Simulation summary

SevenNet-0 (machine-learned potential) predicts that a neutral Y-on-Cu antisite in CuNiY (Pmma, orthorhombic) (24-atom supercell, elemental reference states) (remark: doubtful: it relaxed to a cell whose proportions differ from the given one's by over 8%) has an E_f of 1.10 eV.